DFT results

Crystal, Symmetry, Method, Atomic volume [Å^3/atom]
AlZr3GeSiSe3, Pm, r²SCAN, 19.1
CsRhO2 (cesium rhodium oxide), "P6_3/mmc, No. 194", r²SCAN, 14.8
CuZnSiP5, "I-4, No. 82", r²SCAN, 17.9
CaMg3CdTe5 (calcium magnesium cadmium telluride), "P2_1, No. 4", r²SCAN+rVV10, 35.5
NaMg2AlTe4 (sodium magnesium aluminum telluride), "Pc, No. 7", r²SCAN+rVV10, 33.7
Y2Th4SnSe12 (yttrium thorium tin selenide), "Pm, No. 6", r²SCAN+rVV10, 25.6
Mg4Zn2As2Te3, "P6_3/mmc, No. 194", r²SCAN+rVV10, 22.6
BaBeSi (barium beryllium silicide), "P4/nmm, No. 129", r²SCAN, 27.4